- OH-terminated m-HfO2(-111) (terminal OH: 2.3 nm⁻², bridging OH: 2.3 nm⁻²), O atom (in C2CoNO3; bonded to C; one of 2 alike) of the adsorbed product of the step Co(CO)3(NO) → Co(CO)2(NO)* + CO, at a coverage of 0.76/nm²: r2SCAN ΔSCF on r2SCAN+rVV10 geometries (remark: not checked against measurements; the product may have lower forms) O 1s CLS in the initial-state approximation, relative to O bonded to C in isolated Co(CO)3(NO) molecules -0.59 eV
- amorphous Al2O3 on amorphous In3GaZn2O8, O atom (bonded to 1 W at 1.78 Å and 1 Zn at 2.15 Å with an angle of 102°; bonded to the added W; 6.3 Å into the amorphous In3GaZn2O8 from the other interface) at W on In's site with added H (charge +3; spin moment 1 μB; 7.0 Å into the amorphous In3GaZn2O8 from the interface) in a stack: PBEsol ΔSCF on HSE06 geometries (remark: atoms' shifts narrowly missed their lab check; one small model of the interface; includes a wider rearrangement of the stack) O 1s core-level shift in the initial-state approximation, relative to the average for atoms inside the amorphous In3GaZn2O8 in the absence of the defect 1.69 eV, O 1s binding energy shift arising from final-state effects, relative to the average line inside the amorphous In3GaZn2O8 in the absence of the defect -0.61 eV